Simulation summary

* Bi2InSbS6 [Cm]: r²SCAN+D3(BJ) mean separation ⟨d⟩ between antimony and its 3 closest neighbors 2.539 Å, mean separation ⟨d⟩ between indium and its 3 closest neighbors 2.509 Å